Computed values

At the hybrid DFT (HSE06) level, W_{Hf} in monoclinic HfO2 in #14 (remark: some electrons of W_Hf(-3) may be the host's own) shows a metastable trap level E_t − E_v (−2/−3) of 5.29 eV and a metastable trap depth E_c − E_t (−2/−3) of 0.40 eV.
According to DFT (r2SCAN), the Si_{N}-Ge_{Si} complex in beta-Si3N4 (remark: some electrons of Ge_Si–Si_N(-3) may be the host's own; Ge_Si–Si_N can rearrange into a lower defect) has a metastable trap level E_t − E_v (−2/−3) of 4.55 eV.
At the DFT (r2SCAN) level, the C_{i}-Si_{C} complex in 4H-SiC (remark: Si_C–C_i(+2) has rearranged away from the named sites) shows a metastable trap level E_t − E_v (+3/+2) of 0.51 eV and a metastable trap level E_t − E_v (+2/+1) of 2.24 eV.
At the hybrid DFT (HSE06) level, the H_{i}-Mg_{Ti} complex in rutile (TiO2) (remark: sensitive to the host's soft mode; the host may rearrange around Mg_Ti–H_i(+1)) shows a metastable trap level E_t − E_v (+1/0) of 0.72 eV and a metastable trap depth E_c − E_t (+1/0) of 2.66 eV.
According to DFT (r2SCAN), the P_{Si}-N_{O} complex in zircon-type ZrSiO4 (remark: the host may rearrange around N_O–P_Si(+3)) has a metastable trap level E_t − E_v (+4/+3) of -0.38 eV.
At the hybrid DFT (HSE06) level, the Si_{Zr}-Ca_{Zr} complex in monoclinic ZrO2 in #14 shows a metastable trap level E_t − E_v (−1/−2) of 1.25 eV and a metastable trap depth E_c − E_t (−1/−2) of 3.96 eV.
At the hybrid DFT (HSE06) level, P_{Si} in sinoite (Si2N2O) (remark: some electrons of P_Si(-3) may be the host's own) shows a metastable trap level E_t − E_v (−2/−3) of 5.65 eV and a metastable trap depth E_c − E_t (−2/−3) of 0.95 eV.
According to hybrid DFT (HSE06), interstitial H in cubic Sc2O3 in Ia-3 has a metastable trap level E_t − E_v (+1/0) of 5.40 eV, a metastable trap depth E_c − E_t (+1/0) of 0.30 eV, a metastable trap level E_t − E_v (0/−1) of 2.19 eV and a metastable trap depth E_c − E_t (0/−1) of 3.51 eV.